Simulation summary

Task: estimate the ωB97X-D3(BJ) result for gaseous S(NMe2)2⁻ (doublet, in loosely held pieces, anion of: bis(dimethylamido)sulfur) (remark: the ion is at best metastable).
Answer: S Hirshfeld charge -0.50 e and S Hirshfeld spin population 0.03